According to r2SCAN, the (10-10) Y<sub>2</sub>Fe<sub>3</sub>Si surface (P6<sub>3</sub>/mmc, No. 194) (13.2 Å thick film) (remark: doubtful) has a γ<sub>surf</sub> of 1.36 J/m2.
According to PBEsol, Ba<sub>2</sub>SrFe<sub>2</sub>SnO<sub>9</sub> (P-3m1, No. 164) has a density of states within about 0.4 eV of the Fermi energy of 0.218 states/eV per atom, a degree of spin polarisation around E<sub>F</sub> of -16.65 %, a polycrystalline shear modulus in the Voigt-Reuss-Hill approximation of 89.93 GPa, a Young's modulus (Voigt–Reuss–Hill average) of 225.7 GPa, an elastic constant C<sub>11</sub> of 281.8 GPa and an elastic constant C<sub>12</sub> of 93.74 GPa.
According to HSE06, germanium substituting for tin (Ge<sub>Sn</sub>) in Sr<sub>4</sub>SnO<sub>6</sub> (R-3c, No. 167) (site fraction 1/4) has an a of 9.836 Å, a cell length c of 11.97 Å, a mean distance between the dopant and its 6 nearest neighbours of 1.958 Å and a ΔV/V (per-atom volumes) of -1.490 %.
According to optB88-vdW, Be substituting for Li in LiZrPdAl (F-43m) (1 in 8) (remark: doubtful: it includes the strain energy of another functional's geometry) has a substitution energy of 0.75 eV.
According to LDA, the (010) surface of CaPdGe (P21/c) (5.7 Å film) has a work function Φ of 3.39 eV.
According to LDA, a neutral carbon interstitial (C<sub>i</sub>) in ZrCr<sub>6</sub>P<sub>4</sub> (P-6m2, No. 187) (33-atom cell, chemical potentials of the pure elements) (remark: doubtful: it includes the strain energy of another functional's geometry) has a defect formation energy of 1.71 eV.
According to r2SCAN, a neutral platinum-on-antimony antisite (Pt<sub>Sb</sub>) in SrPt<sub>5</sub>Sb (P-1, No. 2) (supercell of 42 atoms) has a density of states within about 0.4 eV of the Fermi energy of 0.702 states/eV per atom.
At the PBEsol level, the (110) ordered IrIn<sub>0.5</sub>Ga<sub>0.5</sub> surface (P4/mmm, No. 123) (10.5 Å thick film) shows a work function Φ of 4.89 eV.